Within r2SCAN+D3(BJ), TlOBr in Pmmn (on the lattice of TlOCl) is found to have a G_VRH of 18.56 GPa, an isotropic Young's modulus in the Voigt–Reuss–Hill (VRH) scheme of 50.54 GPa and a Poisson's ratio (Voigt–Reuss–Hill average) of 0.362.
Ni₄PdPt₂ in C2/m was studied in PET-OMat-S (machine-learned potential), where its G_VRH equals 66.27 GPa, its isotropic Young's modulus in the Voigt–Reuss–Hill (VRH) scheme equals 179.2 GPa, its Poisson's ratio (Voigt–Reuss–Hill average) equals 0.352, its longitudinal sound velocity v_l (polycrystalline) equals 4.652 km/s, its transverse elastic wave velocity in the polycrystal equals 2.224 km/s and its elastic Debye temperature θ_D equals 317.1 K.
Within MACE-MPA-0 (machine-learned potential), SeTe₂Zn₃ in C2/c is found to have a G_VRH of 17.26 GPa, an isotropic Young's modulus in the Voigt–Reuss–Hill (VRH) scheme of 44.73 GPa, a Poisson's ratio (Voigt–Reuss–Hill average) of 0.295, a longitudinal sound velocity v_l (polycrystalline) of 3.057 km/s, a transverse elastic wave velocity in the polycrystal of 1.648 km/s and an elastic Debye temperature θ_D of 192.3 K.
CuLaS₃ in R-3c was studied in MACE-MPA-0 (machine-learned potential), where its G_VRH equals 12.59 GPa, its isotropic Young's modulus in the Voigt–Reuss–Hill (VRH) scheme equals 36.08 GPa, its elastic modulus C11 equals 114.6 GPa, its elastic modulus C12 equals 94.24 GPa, its elastic modulus C13 equals 70.12 GPa and its elastic modulus C33 equals 119.6 GPa.
As₄HgMgSn₂ in I-4 was studied in r2SCAN meta-GGA, where its G_VRH equals 25.19 GPa, its isotropic Young's modulus in the Voigt–Reuss–Hill (VRH) scheme equals 65.47 GPa, its elastic modulus C11 equals 76.18 GPa, its elastic modulus C12 equals 44.01 GPa, its elastic modulus C13 equals 43.81 GPa and its elastic modulus C33 equals 74.68 GPa.
Within PET-OMat-S (machine-learned potential), BaNiO₅PdY in P4mm is found to have a G_VRH of 47.35 GPa, an isotropic Young's modulus in the Voigt–Reuss–Hill (VRH) scheme of 125.7 GPa, an elastic modulus C11 of 240.9 GPa, an elastic modulus C12 of 131.3 GPa, an elastic modulus C13 of 64.81 GPa and an elastic modulus C33 of 148.2 GPa.
BGaN₂ in R3m was studied in PET-OMAD-S (machine-learned potential), where its G_VRH equals 135.8 GPa, its isotropic Young's modulus in the Voigt–Reuss–Hill (VRH) scheme equals 343.2 GPa, its elastic modulus C11 equals 383.8 GPa, its elastic modulus C12 equals 173.8 GPa, its elastic modulus C13 equals 112.7 GPa and its elastic modulus C33 equals 644.0 GPa.
Within PET-OMat-S (machine-learned potential), AgSi2AsP2 in Cc is found to have a G_VRH of 33.88 GPa, an isotropic Young's modulus in the Voigt–Reuss–Hill (VRH) scheme of 88.01 GPa, a Poisson's ratio (Voigt–Reuss–Hill average) of 0.299, a longitudinal sound velocity v_l (polycrystalline) of 5.431 km/s, a transverse elastic wave velocity in the polycrystal of 2.909 km/s and an elastic Debye temperature θ_D of 351.7 K.
Within r2SCAN meta-GGA, Mg₂SiTe₄ in I-42m is found to have a G_VRH of 10.68 GPa, an isotropic Young's modulus in the Voigt–Reuss–Hill (VRH) scheme of 28.07 GPa, an elastic modulus C11 of 39.09 GPa, an elastic modulus C12 of 14.21 GPa and an elastic modulus C13 of 22.60 GPa.
Within rVV10, Cl₂F₂Ru in Cmmm (with the lattice vectors of RuF₂Br₂) is found to have a G_VRH of 8.66 GPa, an isotropic Young's modulus in the Voigt–Reuss–Hill (VRH) scheme of 19.97 GPa, a highest spin moment of any atom of 1.213 μB and a Poisson's ratio (Voigt–Reuss–Hill average) of 0.153.
Within optB88-vdW, Se₂Sn₃Te in P-3m1 is found to have a G_VRH of 27.90 GPa, an isotropic Young's modulus in the Voigt–Reuss–Hill (VRH) scheme of 69.61 GPa, a Poisson's ratio (Voigt–Reuss–Hill average) of 0.247, a longitudinal sound velocity v_l (polycrystalline) of 3.771 km/s, a transverse elastic wave velocity in the polycrystal of 2.184 km/s and an elastic Debye temperature θ_D of 231.3 K.
Ag₅Ti₂ in I4/mmm was studied in EAM (force field), where its G_VRH equals 29.51 GPa, its isotropic Young's modulus in the Voigt–Reuss–Hill (VRH) scheme equals 80.49 GPa, its elastic modulus C11 equals 150.1 GPa, its elastic modulus C12 equals 55.08 GPa, its elastic modulus C13 equals 89.05 GPa and its elastic modulus C33 equals 119.8 GPa.
Within SevenNet-0 (machine-learned potential), AsGa₆N₄P in P3m1 (remark: doubtful: it relaxed to a cell whose proportions differ from the given one's by over 8%) is found to have a G_VRH of 35.08 GPa, an isotropic Young's modulus in the Voigt–Reuss–Hill (VRH) scheme of 95.04 GPa, an elastic modulus C11 of 147.4 GPa, an elastic modulus C12 of 71.16 GPa, an elastic modulus C13 of 96.68 GPa and an elastic modulus C33 of 172.2 GPa.
Within PET-OMat-S (machine-learned potential), FeO₆Sc₃ in Cmc2₁ (remark: not the ground state) is found to have a G_VRH of 48.53 GPa, an isotropic Young's modulus in the Voigt–Reuss–Hill (VRH) scheme of 131.4 GPa, a Poisson's ratio (Voigt–Reuss–Hill average) of 0.354, a longitudinal sound velocity v_l (polycrystalline) of 7.168 km/s, a transverse elastic wave velocity in the polycrystal of 3.408 km/s and an elastic Debye temperature θ_D of 507.2 K.
BiNiO₃ in R3c was studied in PET-OMAD-S (machine-learned potential), where its G_VRH equals 49.25 GPa, its isotropic Young's modulus in the Voigt–Reuss–Hill (VRH) scheme equals 132.3 GPa, its elastic modulus C11 equals 239.7 GPa, its elastic modulus C12 equals 147.6 GPa, its elastic modulus C13 equals 90.33 GPa and its elastic modulus C33 equals 172.2 GPa.
WRhNi2 in P4/mmm was studied in PET-OMat-S (machine-learned potential), where its G_VRH equals 76.39 GPa, its isotropic Young's modulus in the Voigt–Reuss–Hill (VRH) scheme equals 206.8 GPa, its elastic modulus C11 equals 331.5 GPa, its elastic modulus C12 equals 205.6 GPa, its elastic modulus C13 equals 192.4 GPa and its elastic modulus C33 equals 286.6 GPa.
AgSe₈Y₅ in I-4 was studied in PET-MAD-S 1.6 (machine-learned potential), where its G_VRH equals 17.28 GPa, its isotropic Young's modulus in the Voigt–Reuss–Hill (VRH) scheme equals 46.86 GPa, its elastic modulus C11 equals 100.4 GPa, its elastic modulus C12 equals 16.23 GPa, its elastic modulus C13 equals 34.21 GPa and its elastic modulus C33 equals 124.2 GPa.
Co₂MoRu in I4/mmm was studied in SevenNet-0 (machine-learned potential) (remark: doubtful: it relaxed to a cell whose proportions differ from the given one's by over 8%), where its G_VRH equals 53.91 GPa, its isotropic Young's modulus in the Voigt–Reuss–Hill (VRH) scheme equals 151.9 GPa, its elastic modulus C11 equals 312.6 GPa, its elastic modulus C12 equals 241.8 GPa, its elastic modulus C13 equals 264.8 GPa and its elastic modulus C33 equals 333.7 GPa.
BiNbO₆Sr₂ in C2/m was studied in MACE-MPA-0 (machine-learned potential), where its G_VRH equals 43.87 GPa, its isotropic Young's modulus in the Voigt–Reuss–Hill (VRH) scheme equals 117.6 GPa, its Poisson's ratio (Voigt–Reuss–Hill average) equals 0.340, its longitudinal sound velocity v_l (polycrystalline) equals 5.408 km/s, its transverse elastic wave velocity in the polycrystal equals 2.661 km/s and its elastic Debye temperature θ_D equals 357.9 K.
ZrTiCo2 in P4/mmm (P4/mmm order with 67% unlike pairs) was studied in EAM (force field), where its G_VRH equals 38.45 GPa, its isotropic Young's modulus in the Voigt–Reuss–Hill (VRH) scheme equals 105.3 GPa, its ω_max(Γ) of the simulation cell equals 292.4 cm-1, its ΔE vs. Fm-3m order equals 6.385 meV atom⁻¹, its Poisson's ratio (Voigt–Reuss–Hill average) equals 0.369 and its longitudinal sound velocity v_l (polycrystalline) equals 5.106 km/s.
O₆RuSr₂Zn in I4/m was studied in HISS, where its G_VRH equals 67.60 GPa, its isotropic Young's modulus in the Voigt–Reuss–Hill (VRH) scheme equals 177.3 GPa, its elastic modulus C11 equals 253.2 GPa, its elastic modulus C12 equals 87.27 GPa, its elastic modulus C13 equals 127.4 GPa and its elastic modulus C33 equals 223.5 GPa.
Within PET-OMat-S (machine-learned potential), CsHg₂Te₄Tl in I222 is found to have a G_VRH of 4.31 GPa, an isotropic Young's modulus in the Voigt–Reuss–Hill (VRH) scheme of 11.02 GPa, a Poisson's ratio (Voigt–Reuss–Hill average) of 0.278, a longitudinal sound velocity v_l (polycrystalline) of 1.561 km/s, a transverse elastic wave velocity in the polycrystal of 0.866 km/s and an elastic Debye temperature θ_D of 80.70 K.
Within PET-OMat-S (machine-learned potential), NbPt in Pnma is found to have a G_VRH of 63.92 GPa, an isotropic Young's modulus in the Voigt–Reuss–Hill (VRH) scheme of 174.3 GPa, a Poisson's ratio (Voigt–Reuss–Hill average) of 0.363, a longitudinal sound velocity v_l (polycrystalline) of 4.586 km/s, a transverse elastic wave velocity in the polycrystal of 2.125 km/s and an elastic Debye temperature θ_D of 277.7 K.
Within PET-OMat-S (machine-learned potential), CoIn₄ in Ibam is found to have a G_VRH of 12.07 GPa, an isotropic Young's modulus in the Voigt–Reuss–Hill (VRH) scheme of 33.67 GPa, a Poisson's ratio (Voigt–Reuss–Hill average) of 0.395, a longitudinal sound velocity v_l (polycrystalline) of 3.044 km/s, a transverse elastic wave velocity in the polycrystal of 1.270 km/s and an elastic Debye temperature θ_D of 150.4 K.
Al₂Cu₅Ti₃ in P4/mmm was studied in EAM (force field), where its G_VRH equals 31.62 GPa, its isotropic Young's modulus in the Voigt–Reuss–Hill (VRH) scheme equals 84.55 GPa, its elastic modulus C11 equals 129.0 GPa, its elastic modulus C12 equals 60.16 GPa, its elastic modulus C13 equals 80.66 GPa and its elastic modulus C33 equals 87.17 GPa.
PdV₅ in C2/m was studied in PET-OMAD-S (machine-learned potential), where its G_VRH equals 58.58 GPa, its isotropic Young's modulus in the Voigt–Reuss–Hill (VRH) scheme equals 159.2 GPa, its Poisson's ratio (Voigt–Reuss–Hill average) equals 0.359, its longitudinal sound velocity v_l (polycrystalline) equals 5.920 km/s, its transverse elastic wave velocity in the polycrystal equals 2.779 km/s and its elastic Debye temperature θ_D equals 394.3 K.
MoPt₃ in Pmmm was studied in MEAM (force field), where its G_VRH equals 68.33 GPa, its isotropic Young's modulus in the Voigt–Reuss–Hill (VRH) scheme equals 189.6 GPa, its structural energy difference relative to the Pmmn form equals 30.16 meV atom⁻¹, its Poisson's ratio (Voigt–Reuss–Hill average) equals 0.388, its longitudinal sound velocity v_l (polycrystalline) equals 4.430 km/s and its transverse elastic wave velocity in the polycrystal equals 1.897 km/s.
Al₆As₃In₂P₅ in P3m1 was studied in PET-OMAD-S (machine-learned potential), where its G_VRH equals 34.78 GPa, its isotropic Young's modulus in the Voigt–Reuss–Hill (VRH) scheme equals 89.91 GPa, its elastic modulus C11 equals 121.1 GPa, its elastic modulus C12 equals 53.31 GPa, its elastic modulus C13 equals 39.82 GPa and its elastic modulus C33 equals 142.6 GPa.
Within r2SCAN meta-GGA, F₆GaSc in R-3 is found to have a G_VRH of 35.79 GPa, an isotropic Young's modulus in the Voigt–Reuss–Hill (VRH) scheme of 71.04 GPa, an elastic modulus C11 of 62.65 GPa, an elastic modulus C12 of -25.94 GPa and an elastic modulus C13 of 21.55 GPa.
Cd₂P₄SiSn in I-4 was studied in PET-OMAD-S (machine-learned potential), where its G_VRH equals 32.48 GPa, its isotropic Young's modulus in the Voigt–Reuss–Hill (VRH) scheme equals 84.70 GPa, its elastic modulus C11 equals 102.3 GPa, its elastic modulus C12 equals 58.37 GPa, its elastic modulus C13 equals 57.29 GPa and its elastic modulus C33 equals 97.03 GPa.
Within PET-OMat-S (machine-learned potential), MgPb₃S₄ in Pmm2 is found to have a G_VRH of 20.94 GPa, an isotropic Young's modulus in the Voigt–Reuss–Hill (VRH) scheme of 53.39 GPa, a Poisson's ratio (Voigt–Reuss–Hill average) of 0.275, a longitudinal sound velocity v_l (polycrystalline) of 3.287 km/s, a transverse elastic wave velocity in the polycrystal of 1.832 km/s and an elastic Debye temperature θ_D of 205.7 K.
CSi in P3m1 was studied in DFT-LDA, where its G_VRH equals 178.8 GPa, its isotropic Young's modulus in the Voigt–Reuss–Hill (VRH) scheme equals 421.1 GPa, its elastic modulus C11 equals 508.4 GPa, its elastic modulus C12 equals 101.1 GPa and its elastic modulus C13 equals 46.59 GPa. In the lab, CSi (phase not stated) shows a Young's modulus of 420 GPa (297 K, CVD). In the lab, CSi (α, P63mc) shows a shear modulus of 197 GPa.